We ran HSE06 hybrid DFT on substitutional Er on the Si site in Si₂CN₄ (silicon carbodiimide nitride) (#41) and found that its distance from the Er atom to its nearest neighbour, N (charge +3) is 2.31 Å, its displacement of the Er atom from the lattice site (charge +3) is 2.03 Å, its distance from the Er atom to its nearest neighbour, N (charge -1) is 2.17 Å and its displacement of the Er atom from the lattice site (charge -1) is 0.58 Å.